OH-terminated amorphous SiO2 (4.1 OH nm⁻²), reaction (O)2Zr(NMe2)2* + H2O → (O)2Zr(NMe2)(OH)* + HNMe2 (co-reactant's ligand exchange; following O-H* + Zr(NMe2)4 → O-Zr(NMe2)3* + HNMe2 and then O-H* + O-Zr(NMe2)3* → (O)2Zr(NMe2)2* + HNMe2; the grafted Zr is bonded to two O and one OH of the surface), 1.45 nm² surface cell | transition-state theory on rev-vdW-DF2//r2SCAN+rVV10 (remark: r2SCAN+rVV10 missed its lab check on barriers; a barrierless path may exist; one patch of a glass that a learned potential made) | log_10 r for barrier crossing from the gas phase (r in s⁻¹ per unoccupied site, p = 1 Torr, T = 300 °C) 5.0 | log_10 r for barrier crossing from the gas phase (r in s⁻¹ per unoccupied site, p = 1 Torr, T = 400 °C) 4.5 | log10 of the first-order rate constant in s⁻¹ for barrier crossing from the adsorbed state at 100 °C 8.6 | log10 of the first-order rate constant in s⁻¹ for barrier crossing from the adsorbed state at 200 °C 9.5 | log10 of the first-order rate constant in s⁻¹ for barrier crossing from the adsorbed state at 300 °C 10.1 | log10 of the first-order rate constant in s⁻¹ for barrier crossing from the adsorbed state at 400 °C 10.5